Calculated properties

Compound	Symmetry	System	Method	Remark	Result
4H-SiC	-	complex of vanadium substituting for Si and a vacant C site, hh configuration (C at an h site, Si at an h site), magnetic moment 2 μB in charge state +1 and 1 μB in charge state 0	HSE06 hybrid DFT	the spin is unsure	(0/+1) charge transition level above the VBM 1.48 eV; (0/+1) charge transition level below the CBM 1.66 eV
β-Ga2O3	C2/m, No. 12	Si interstitial, +4 charge state, 1 × 10²⁰ defects per cm³, excluding phonon scattering by free carriers	r2SCAN + T-matrix and Boltzmann transport	this method missed its lab check on dopants that give free carriers; the defect's scattering is probably a little low; the longest shear waves are probably too slow; rough, as a distortion around the defect is nearly unstable	mode-averaged phonon-defect scattering rate at ν = 1 THz 370 ns⁻¹
wurtzite GaN	-	K substituting for Ga, charge 0, spin 1, about Cs symmetry, nucleus: Ga with 4 N at 1.92 to 1.96 Å, 1.96 Å from the atom with the most spin, mean of 2 alike	DD-PBE0 on HSE06 geometries	the isotropic part lacks core polarization	⁶⁹Ga isotropic hyperfine coupling -37.7 MHz; dipolar hyperfine coupling T(⁶⁹Ga) (A∥ = A_iso + 2T) -1.25 MHz
amorphous Ga-Zn oxide (Ga:Zn = 5:1)	-	Ga atom (bonded to 5 O; 4.00 Å from the defect) at interstitial H (charge +1; as a hydroxyl; nearest metals Ga at 2.4 Å, Ga at 2.4 Å, Ga at 2.8 Å, Ga at 3.0 Å and Ga at 3.1 Å)	LAK on r2SCAN geometries	such values missed their lab check; a learned potential made the glass	NQCC C_Q for Ga-71 5.9 MHz
interface-near V_Si beneath pseudomorphically strained Ge on Si(001)	-	7.5 Å into the Si from interface 1, at a site bonded to 4 Si	HISS	one site in one model; the same calculation in HSE06 missed its lab check	effective electron correlation energy, U_eff, of the defect in charge state -1 0.30 eV
Co/Si-terminated CoSi(100) precovered with 1.9 (EtCp) per nm², with Si2Cl6 adsorbed	-	lateral cell area: 1.56 nm²	r2SCAN+rVV10//rev-vdW-DF2	the same calculation in rev-vdW-DF2 missed its lab check on clean surfaces; the slab's lower magnetic state isn't used	adsorption energy E_ads (negative = bound) -1.48 eV
N penetration into Ti5Si3(0001) (Si/Ti termination)	-	4.2 N/nm² adlayer (2/cell), weakest-bound atom, subsurface ≤ 2.15 Å deep → 2.15–4.3 Å deep, most stable site of each range, rest on the surface	RPBE on rescaled rev-vdW-DF2 geometries	not checked against measurements	ZPE-uncorrected overall barrier 2.48 eV
reaction SiH4* + F* → SiH3* + HF* on Ru/Si-terminated CsCl-type RuSi(110) precovered with 12.3 F per nm²	-	lateral cell area: 0.97 nm²	harmonic transition-state theory on rev-vdW-DF2	this method missed its lab check on clean surfaces' barriers; the surface itself rearranges; the layer rearranges into a lower form than its reference; an adsorbed state may be short-lived; only a state on top of the layer, and a chemisorbed one may have been missed; it may split as it lands; the layer has a lower arrangement that the search missed; may include a further rebuilding of the surface	log10 of the site-normalized forward rate constant in s⁻¹ at unit coverages, 200 °C -2.4; log10 of the site-normalized forward rate constant in s⁻¹ at unit coverages, 300 °C -0.1; log10 of the site-normalized forward rate constant in s⁻¹ at unit coverages, 400 °C 1.5
amorphous In-Zn oxide (In:Zn = 1:2)	-	12 O atoms (those within 4 Å of the defect) at an O vacancy holding one H (charge +1; as H on metal; the missing O was bonded to 2 In and 2 Zn; nearest metals Zn at 1.9 Å, In at 2.1 Å, In at 2.2 Å, Zn at 2.7 Å and Zn at 3.4 Å)	r2SCAN meta-GGA	not checked against measurements; a learned potential made the glass; includes a lasting rearrangement of the glass; without the cell's charged background, about 0.2 eV higher per unit of positive charge	mean initial-state ΔEB(O 1s) relative to the same atoms with no defect -0.07 eV
N on O's site near the interface of amorphous HfO2 on amorphous InGaZn4O7	-	0.8 Å into the amorphous InGaZn4O7 from interface 2, at a site bonded to 1 Hf + 1 In + 2 Zn	HSE06 hybrid DFT	one site in one model; this method missed its lab check	Fermi contact coupling of 14N at the atom carrying the most spin, charge state 0 22.6 MHz
gaseous BMeI2	-	name: diiodo(methyl)borane	binary-encounter-Bethe (BEB) theory on G0W0 levels//ωB97X-D3(BJ)	this method missed its lab check	maximum of the total ionization cross section σ_ion(E) for electron collisions 16.1 Å²
amorphous indium gallium zinc oxide (In:Ga:Zn = 10:1:1 in atomic ratio) with interstitial oxygen	-	where, in charge state 0, a peroxide bond joins an O with 2.17 and 2.21 Å bonds to In and an O with 2.16 and 2.24 Å bonds to In, EF at the conduction band bottom, referenced to half the energy of O2	HISS	a learned potential made the glass; not checked against measurements, and a related check on crystals missed; one site in one model; includes a lasting rearrangement of the glass	formation energy in charge state 0 0.40 eV
bare Re(0001)	-	ordered monolayer of the phosphonic acid C6H7O3P (R-PO(OH)2 → RPO3H* + ½ H2, R = phenyl)	optB88-vdW on rev-vdW-DF2 geometries	this kind of calculation missed its lab check	most favourable monolayer density in terms of energy per molecule (of 3.81, 4.36 and 5.08) 5.08 molecules/nm²
InP	F-43m, No. 216	periodically ordered alloy containing 1 S_P per 8 P lattice sites, charge-neutral In8P7S cell with F-43m symmetry, under [111] uniaxial tensile stress, remaining stresses zero	HSE06 on r2SCAN geometries	on a coarse k-mesh that may miss the band edges	band gap at the r2SCAN peak stress (highest occupied to lowest unoccupied level, zero if the solute adds carriers) 0.00 eV
ScAl	Pm-3m, No. 221	Na diffusion by exchange with a vacancy, occupying the Sc lattice site, associated with a missing Sc atom	PBEsol on r2SCAN geometries	not checked against measurements	Eb(solute–vacancy), with Eb > 0 for attraction 0.01 eV
am-InGaZnO4	-	Zn atom (bonded to 5 O; 2.42 Å from the defect) at an O vacancy (charge +2; the missing O was bonded to 1 In, 1 Ga and 2 Zn; nearest metals Zn at 2.2 Å, Zn at 2.4 Å, Ga at 2.5 Å, In at 2.6 Å and Ga at 3.5 Å)	r2SCAN meta-GGA	not checked against measurements; a learned potential made the glass; without the cell's charged background, about 0.2 eV higher per unit of positive charge; with the core hole its sign may differ	Zn 1s BE shift (initial state only) vs. mean Zn BE of the defect-free film 0.34 eV; initial-state chemical shift of the Zn 1s XPS binding energy from the same atom's defect-free value 0.26 eV